{"compound": "GaAs(110) surface with each top-layer Ga capped by one OH and each top-layer As by one H", "system": "band of the antisymmetric Si-C stretch of CH3 bonded to Si (mixed with the rock of CH3 bonded to Si; 2 modes per cell) at the reacting site after the step O-H* + SiMe3(NMe2) → O-SiMe3* + HNMe2, A_cell = 1.4 nm²", "method": "r²SCAN+rVV10", "remark": "the product may have lower forms", "lower end of the band's harmonic frequency range [1/cm]": 678, "harmonic wavenumber of the highest mode in the band [1/cm]": 689}
{"compound": "HfSiO4", "space_group": "I41/amd", "system": "Al on Si's site next to a vacancy of O, charge +1, atom: O with 1 Al at 1.71 Å and 2 Hf at 2.03 to 2.27 Å, 1.7 Å from the defect", "method": "r²SCAN ΔSCF", "remark": "such values missed their lab check", "ΔEB(O 1s) relative to the perfect crystal [eV]": -0.89, "initial-state contribution to the O 1s core-level shift relative to the perfect crystal [eV]": -0.71, "core-hole screening component of the oxygen 1s XPS chemical shift vs. the defect-free crystal [eV]": -0.18}
{"compound": "rhombohedral perovskite LaAlO3", "system": "titanium at the aluminum position (Ti(Al))", "method": "DD-RSH-CAM", "remark": "this method missed its lab check on levels", "300 K emission peak width (FWHM) for capture of a VBM hole by the 0 charge state [eV]": 0.77}
{"compound": "a-HfO2 with F coverage of 6.7 nm⁻²", "system": "surface Hf atom (bonded to 4 O and 2 F, and to F of the adsorbate; 3.3 Å below the adsorbate-free surface's top heavy atom) beside intact adsorbed MoF6, surface coverage 0.84 nm⁻²", "method": "r²SCAN+rVV10", "remark": "one small patch, and a learned potential made the glass; the surface is metastable, as it has a lower form; a bond of the surface opens", "smallest bond length d(Hf–O) [Å]": 2.00, "length of the longest hafnium–oxygen bond [Å]": 2.77, "smallest bond length d(Hf–F) [Å]": 2.08, "length of the longest hafnium–fluorine bond [Å]": 2.13, "length of the Hf-F bond to the adsorbed species [Å]": 2.10}
{"compound": "Zr substituting for Cu at the (112)[1-10] symmetric tilt grain boundary in θ-CuAl2", "system": "substituting on the most open Cu site, one solute atom per 0.83 nm²", "method": "r²SCAN", "remark": "not checked against measurements", "E_seg relative to a substitutional site in bulk CuAl2 (negative if bound) [eV]": -1.63}
{"compound": "InGaZnO4 in a low-density amorphous state at 4.75 g/cm³", "system": "Zn atom (bonded to 4 O; 3.16 Å from the defect) at an O vacancy with one H 4.1 Å away (charge +1; as H on metal; the missing O was bonded to 2 Ga and 1 Zn; the metals nearest to the vacant site are Zn at 2.0 Å, Ga at 2.5 Å, Ga at 3.3 Å, In at 3.6 Å and In at 3.7 Å)", "method": "r²SCAN", "remark": "not checked against measurements; a learned potential made the glass; includes a lasting rearrangement of the glass; without the cell's charged background, about 0.2 eV higher per unit of positive charge; with the core hole its sign may differ", "initial-state Zn 1s core-level binding energy shift relative to the Zn average in the defect-free film [eV]": -0.32, "Zn 1s BE shift (initial state only, same atom, defective minus pristine) [eV]": 0.30}
{"compound": "a-HfO2/a-In3GaZn2O8 stack", "system": "Hf atom (bonded to 5 O at 1.93 to 2.13 Å; 2.1 Å from the defect's centre; 1.5 Å into the amorphous HfO2 from the interface) at an O vacancy (charge 0; 0.5 Å into the amorphous In3GaZn2O8 from the interface) in a stack", "method": "HSE", "remark": "one small model of the interface", "IAO-derived net atomic charge q(Hf) in the ground state [e]": 1.45}
{"compound": "2×1-reconstructed Ge(100) with OH and H sharing each dimer and no alternation of the OH side along the row", "system": "reaction O-H* + SiCl4 → O-SiCl3* + HCl (first ligand exchange), lateral cell area of 1.28 nm²", "method": "RPBE//r²SCAN+rVV10", "remark": "not checked against measurements", "pre-reaction adsorption energy, negative when bound [eV]": 0.85, "E(separated products) − E(separated reactants) [eV]": 0.22, "E_rxn with the gaseous product still adsorbed, relative to the separated reactants [eV]": 0.33, "energy cost of desorbing the gaseous product from the surface [eV]": -0.11}
{"compound": "a-In–Ga–Zn–O with cation ratio In:Ga:Zn = 3:1:2", "system": "O atom (bonded to 2 In, 1 Ga and 1 Zn; 2.67 Å from the defect) at interstitial H (charge -1; as H on metal; nearest metals In at 1.8 Å, Zn at 2.0 Å, Ga at 2.7 Å, In at 2.8 Å and Zn at 2.9 Å)", "method": "r²SCAN", "remark": "not checked against measurements; a learned potential made the glass; usually not the lowest form at this charge; includes a lasting rearrangement of the glass; without the cell's charged background, about 0.2 eV higher per unit of positive charge; with the core hole its sign may differ", "initial-state O 1s core-level binding energy shift relative to the O average in the defect-free film [eV]": 0.41, "O 1s BE shift (initial state only, same atom, defective minus pristine) [eV]": 0.22}
{"compound": "N(CH3)3/NiAl(100) (Al-terminated)", "method": "r²SCAN+rVV10//rev-vdW-DF2", "remark": "the same calculation in rev-vdW-DF2 missed its lab check on binding energies", "adsorption free energy in the harmonic approximation at 200 °C and 10 Pa [eV]": 0.02, "adsorption free energy in the harmonic approximation at 300 °C and 10 Pa [eV]": 0.28, "adsorption free energy in the harmonic approximation at 400 °C and 10 Pa [eV]": 0.53}
{"compound": "coherent rutile TiO2/ZrO2 multilayer with periodic (101) stacking", "system": "1/3 cation-layer stacking, stress-free Pc structure, axes of the ideal rutile cell", "method": "GGA-PBEsol", "remark": "the same calculation in PBEsol on the r2SCAN+rVV10 structure missed its lab check", "optical dielectric constant ε_opt (E ∥ a)": 5.23, "clamped-ion permittivity along the b axis": 5.33, "optical-frequency dielectric constant for E ∥ c": 6.00}
{"compound": "solid Fe(C5H4Cl)2 (C5H4Cl has SMILES Clc1cc[cH-]c1)", "system": "molecular crystal, sp. gr. C2/c, Z(primitive) = 2", "method": "rev-vdW-DF2", "mass density [g/cc]": 1.890, "unique-axis cell parameter [Å]": 7.370, "wavenumber of the lowest-lying optical phonon at the Brillouin zone center [1/cm]": 29}
{"compound": "bare zinc-blende ZnS(110)", "system": "C atom (bonded to 3 H and Si; one of 3 alike) of intact adsorbed SiMe3(NMe2), coverage 0.82 per nm²", "method": "HSE06 ΔSCF on r²SCAN+rVV10 geometries", "remark": "its lab check passed, but had no case like this", "BE(C 1s) relative to E_vac of the surface prior to adsorption (single-line experimental calibration) [eV]": 289.80}
{"compound": "cubic Y2O3", "space_group": "Ia-3, no. 206", "system": "calcium-hafnium pair (Ca(Y)–Hf(Y)), charge -1, spin 1/2, on the Y site with 6 O at a mean 2.28 Å and the Y site with 6 O at a mean 2.28 Å, about C1 symmetry, nucleus: Ca with 6 O at 2.35 to 2.46 Å, part of the defect, 5.4 Å from the atom with the most spin", "method": "PBEsol on HSE06 geometries", "calcium-43 NQCC [MHz]": -4.00, "Voronoi spin population of the atom [electrons]": 0.001}
{"compound": "uncovered InAs (110) crystal face", "system": "etch step *In + *AsH2 + HBr(g) → *In-Br + AsH3(g) (HBr turning AsH2 into AsH3; once the site has reacted with 2 HBr), 1.57 nm² slab model", "method": "HSE06-D3(BJ)//r²SCAN+rVV10", "remark": "not checked against measurements", "initial-state adsorption energy Ead (negative for binding) [eV]": -0.62, "net energy change from isolated reactants to isolated products [eV]": -0.47, "energy of the separated products relative to the separated reactants for the best site found [eV]": -0.78, "energy of reaction from infinitely separated reactants to surface-bound products prior to desorption [eV]": -0.54}
{"compound": "reaction Al(CH3)2Cl* → Al(CH3)Cl* + CH3* on the Al/Co termination of CoAl(110) precovered by CO at 6.6 per nm²", "system": "lateral cell area: 0.91 nm²", "method": "r²SCAN+rVV10//rev-vdW-DF2", "remark": "the same calculation in rev-vdW-DF2 missed its lab check on clean surfaces' barriers; the saddle has no imaginary mode on a rigid slab; the layer rearranges into a higher form than its reference, and a lower one may exist; the slab's lower magnetic state isn't used", "forward activation barrier from the adsorbed reactant [eV]": 0.01, "Ea,app (from the gas-phase reactant) [eV]": -1.11}